Simulation summary

| Compound | Space group | Case | Method | Remark | Smallest eigenvalue of the on-site force-constant matrix of W [eV/Å²] | Middle eigenvalue of the on-site force-constant matrix of W [eV/Å²] | Largest eigenvalue of the on-site force-constant matrix of W [eV/Å²] |
|---|---|---|---|---|---|---|---|
| C | Fd$\bar{3}$m, cubic | point defect W$_{\mathrm{C}}$, charge -1, 1 unpaired electron | HSE06 | rough, as its electronic state depends on the k-points; the force constants are rough | 49.3 | 53.5 | 54.5 |
| 4H-SiC | - | point defect W$_{\mathrm{Si}}$, 4H polytype, quasi-cubic (k) Si site, charge +1, 1 unpaired electron | PBEsol | its small supercell probably lowers the symmetry; rough, as its electronic state depends on the k-points; the force constants are rough; sensitive to a small gap between the defect's levels | 18.2 | 31.1 | 39.0 |